First-principles data

At the PET-OMAD-S (machine-learned potential) level, Pt₄In₃Al intermetallic in I4/mmm shows a VRH Poisson's ratio of 0.402, an isotropic aggregate V_P of 3.736 km/s, a transverse acoustic velocity v_T in polycrystalline form of 1.513 km/s and a Debye temperature from elastic constants of 199.4 K.